Calculated properties

At the r2SCAN+rVV10 level, bis(ethylcyclopentadienyl)ruthenium adsorbed on bare (100) face of TiN (1.16 nm² supercell) (remark: not checked against measurements; its electronic state is in doubt) shows a molecular adsorption energy (negative if bound) of -1.09 eV.
According to HSE06 on r2SCAN geometries, an O atom (bonded to 1 In and 2 Ga; 3.10 Å from the defect) at interstitial H (charge +1; as a hydroxyl; nearest metals Ga at 2.4 Å, In at 2.7 Å, Ga at 3.3 Å, Zn at 3.5 Å and Ga at 3.7 Å) in InGaZnO4 (amorphous, low density, 4.75 g/cm³) (remark: such values missed their lab check; a learned potential made the glass) has a quadrupole coupling C_Q of ¹⁷O of 3.94 MHz.
At the HISS level, interstitial H near the interface of pseudomorphic Al0.25Ga0.75N on GaN(0001) (5.0 Å into the Al0.25Ga0.75N from interface 1, the Ga face, (0001), of GaN against Al0.25Ga0.75N, bonded to 1 Ga + 1 N at charge +1, bonded to 1 Al + 2 Ga at charge -1, Fermi level at the VBM of GaN, against H2 molecules) (remark: one site in one model; not checked against measurements) shows a formation energy (charge +1) of -1.15 eV, a formation energy (charge 0) of 3.11 eV and a formation energy (charge -1) of 5.46 eV.
According to rev-vdW-DF2, a three-layer WSe2/MoSe2/WSe2 van der Waals heterostructure with the bottom-to-top stacking sequence AbA BaB AbA (stacking listed bottom to top, anions in uppercase, layers strained to a common in-plane lattice constant) (remark: not checked against measurements) has a valence band maximum relative to the vacuum above of -5.204 eV and a conduction band minimum relative to the vacuum above of -4.138 eV.
According to r2SCAN ΔSCF, substitutional iridium in Si (charge +1, atom: Si with 1 Ir at 2.33 Å and 3 Si at 2.38 Å, 2.3 Å from the defect) (remark: such values missed their lab check; one k-point can split like atoms by about 0.3 eV; the frozen core may make Si's shifts 10 to 20% too large) has a core-level Si 2p binding-energy shift (relative to the perfect crystal) of 0.41 eV, an initial-state part of the Si 2p shift (relative to the perfect crystal) of 0.48 eV and a final-state (screening) part of the Si 2p shift (relative to the perfect crystal) of -0.07 eV.
According to r2SCAN + a Boltzmann size-effect model, Ir3V (Pm-3m) (no grain boundaries, completely diffuse surface scattering, orientation average) (remark: not checked against measurements; its bulk resistivity comes from a calculation that missed its lab check) has a thin-film resistivity at 295 K (5 nm thick) of 21.2 μΩ cm, a thin-film resistivity at 295 K (10 nm thick) of 16.2 μΩ cm, a thin-film resistivity at 295 K (20 nm thick) of 13.5 μΩ cm and a thin-film resistivity at 295 K (50 nm thick) of 11.8 μΩ cm.
According to HSE06, an interface-adjacent O vacancy for o-Hf0.5Zr0.5O2(100) on a-SiO2 (1.8 Å into the amorphous SiO2 from interface 1, total charge 0, reaction: Si-Si + a free H atom → Si• + H-Si, or a bridge of H) (remark: one path at one site in one model; an end point may not be fully relaxed; may include a change elsewhere in the stack; not checked against measurements) has a forward barrier of 0.06 eV.
According to DD-RSH-CAM, a substitutional phosphorus impurity at the molybdenum site in 3R-MoS2 (remark: this method missed its lab check on levels) has a zero phonon line (electron capture at charge 0) of 1.15 eV, a relaxation energy (electron capture at charge 0) of 0.08 eV, an emission peak if radiative (electron capture at charge 0) of 1.07 eV and an emission width at 300 K (electron capture at charge 0) of 0.15 eV.
At the LDA level, anatase TiO2 co-doped with 2 Y on Ti and 2 F on O sites per 8 formula units (minimum-energy configuration among those examined, no residual stress, sp. gr. P-1, anatase parent-cell axes (a ≤ b)) (remark: the same calculation in r2SCAN+rVV10 missed its lab check; the anatase cell is partly reconstructed) shows a soft-mode frequency along a of 91 cm-1, a soft-mode frequency along b of 80 cm-1, a soft-mode frequency along c of 150 cm-1, a soft-mode share of the ionic permittivity along a of 0.37, a soft-mode share of the ionic permittivity along b of 0.32 and a soft-mode share of the ionic permittivity along c of 0.17.
At the r2SCAN+rVV10 level, single Rh atom on freestanding 1H-WS2 monolayer with two adjacent S vacancies in the top S layer (remark: this method missed its lab check) shows a binding energy (at its deepest site, against the free atom, positive if bound) of 4.95 eV, an energy relative to the free atom (at the transition state for passing through) of -1.06 eV, an energy relative to bulk Rh (at its deepest site) of 0.83 eV, an energy relative to bulk Rh (at the transition state for passing through) of 4.73 eV, an energy relative to an adatom on the pristine sheet (at its deepest site) of -2.28 eV and an energy relative to an adatom on the pristine sheet (at the transition state for passing through) of 1.62 eV.
According to r²SCAN, Al on the Ni site at the Σ11 (113)[1-10] symmetric tilt grain boundary in fluorite NiSi2 (1 solute atom per 0.72 nm²) (remark: not checked against measurements) has a Rice-Wang change in the work of separation per solute atom (negative if embrittling) (solute left where the cleavage finds it) of -1.50 eV, a change in the work of separation per area (solute left where the cleavage finds it) of -0.33 J/m² and a free-surface segregation energy from a substitutional site in bulk NiSi2 (negative if bound) (solute left where the cleavage finds it) of -2.02 eV.
At the r2SCAN-D4//ωB97X-D3(BJ) level, the gas-phase ion-pair formation e⁻ + Si(allyl)F3 → SiF3⁻ + allyl⁺ + e⁻ (remark: not checked against measurements) shows a thermochemical threshold energy at 0 K of 9.37 eV.
At the r2SCAN ΔSCF on r2SCAN+rVV10 geometries level, an I atom (bonded to Si, and to Ir of the surface; one of 2 alike) of intact adsorbed SiH2I2 on bare Ir(111) slab (at a coverage of 0.98/nm²) (remark: not checked against measurements; at best metastable, as a reacted form is lower) shows a core-level I 3d5/2 binding-energy shift (relative to I bonded to Si in gaseous SiH2I2, after adding the adsorbate-free surface's work function) of -0.55 eV, an initial-state part of the I 3d5/2 shift (relative to I bonded to Si in gaseous SiH2I2, after adding the adsorbate-free surface's work function) of 2.23 eV and a final-state (screening) part of the I 3d5/2 shift (relative to I bonded to Si in gaseous SiH2I2, after adding the adsorbate-free surface's work function) of -2.78 eV.
According to rev-vdW-DF2, Ta(NH2)Cp2 adsorbed on N-terminated ε-TaN(10-11) (remark: this method missed its lab check) has a formation energy (against Ta(s), CH4(g), NH3(g) and H2(g)) of 7.06 eV.
According to GGA-PBEsol, vacancy-compensated Sr-doped Pca2₁ HfO2, Sr on 3.12% of cation sites and vacancies on 1.56% of O sites ((111) film, -1% biaxial strain, Hf31SrO63 SQS cell, homogeneous polarization switching with polar and spacer layers interchanged) (remark: the same calculation in r2SCAN+rVV10 missed its lab check; real films switch at far lower fields) has an intrinsic coercive field from the path's steepest slope (forward) of 14.2 MV/cm and an intrinsic coercive field from the path's steepest slope (backward) of 11.7 MV/cm.
According to r2SCAN+rVV10, the reaction C4H10N* + H2O → BuNH2 + OH* at a full inhibitor layer of butylamine (bound by BuNH2 + OH* → C4H10N* + H2O; 4.2 per nm²) on amorphous HfO2 with 6.7 OH per 100 Å² of surface (1.19 nm² supercell) (remark: an unconfirmed saddle; one patch of a glass that a learned potential made) has a Bader charge of the reacting N atom at the transition state of -1.29 e, a Bader charge of the reacting O atom at the transition state of -1.24 e and a Bader charge of the reacting H atom at the transition state of 0.60 e.
According to ωB97X-D3(BJ), the transition state of the gas-phase ligand exchange Pt(acac)2 + SiH2Cl2 → Pt(acac)Cl + SiH2ClOC(CH3)(CHC(CH3)(O)) (singlet path, step 1 of 2; acac: acetylacetonate) has a magnitude of the imaginary frequency of 152 cm-1 and a total Hirshfeld charge on the first reactant's atoms of 0.18 e.
According to r2SCAN+rVV10 with HSE06 band edges, a substitutional phosphorus impurity at the selenium site in alpha-As2Se3 (4e Wyckoff site, 2 As neighbours, mean distance 2.41 Å) (remark: a charge may not be stable; such peaks were too low in GaN; this method missed its lab check on levels) has an emission peak if radiative (electron capture at charge 0) of 0.84 eV.
According to r²SCAN, a substitutional scandium impurity at the aluminum site in α-Al2O3 (q = 0) has a Bader charge of Al (one atom 3.7 Å from the defect's centre) of 2.51 e, a Bader charge of O (mean over 3 atoms 4.2 Å from the defect's centre) of -1.67 e and a Bader charge of O (mean over 2 atoms 5.0 Å from the defect's centre) of -1.67 e.
At the ωB97M-V without VV10//ωB97X-D3(BJ) level, gaseous AsCl2(NCO) (name: dichloro(isocyanato)arsine) (remark: not checked against measurements) shows a mean static electronic polarizability of 11.7 Å³.
According to HSE06, interstitial F next to interstitial H in monoclinic ZrO2 (P21/c) (charge -1, spin 1/2, about C1 symmetry, nucleus: Zr with 7 O at 2.06 to 2.23 Å, 3.42 Å from the atom with the most spin) (remark: this charge is never the stable one) has a net spin on the atom (in its Voronoi cell) of 0.030 electrons, a net s spin on the atom (in its PAW sphere) of 0.004 electrons and a net d spin on the atom (in its PAW sphere) of 0.023 electrons.
At the r2SCAN+rVV10 level, the reaction Si-O + HF → Si-F + H-O of one molecule with one Si-O bond in P2O5-SiO2 glass with an atomic ratio Si:P of 8:1 (model composition Si32P4O74) (bare site, one Si–O bond (1.62 Å, Si–O–Si angle 132°) chosen for a low-lying TS, with 4 O around the Si to be attacked and 2 Si around the leaving O) (remark: the glass is a bond-switching model) shows a Bader charge of the attacked Si of 3.27 e and a Bader charge of the leaving O of -1.62 e.
According to LAK on r2SCAN geometries, P63mc 4H-SiC with 2.08% Al occupancy of the C sublattice (1.0×10²¹ cm⁻³) (r2SCAN cell dimensions of the dopant-free crystal, periodic neutral dopants, h site 4-fold coordinated by Si, local point group 3m, spin-orbit effects excluded) (remark: not checked against measurements; another form is close in energy, and other methods may prefer it) has a shift on doping of the lowest level into which the conduction band edge splits (minority spin) of -0.174 eV, a spectral weight of the lowest level into which the conduction band edge splits (minority spin) of 28 %, a shift on doping of the second-lowest level into which the conduction band edge splits (minority spin) of 0.039 eV and a spectral weight of the second-lowest level into which the conduction band edge splits (minority spin) of 65 %.
According to r2SCAN+rVV10//rev-vdW-DF2, the reaction MoCl5* → MoCl4* + Cl* on Si-terminated Mo3Si(110) precovered with 5.2 I per nm² (1.35 nm² cell) (remark: the same calculation in rev-vdW-DF2 missed its lab check on clean surfaces' barriers; an adsorbed state may be short-lived) has an activation barrier from the adsorbed reactant of 0.44 eV.